Computed values

With LAK, we obtain for the lutetium yttrium aluminum oxide LuYAl2O6 [P4/mmm] (under an applied pressure of 6 GPa) an electron effective mass of 0.47 electron masses.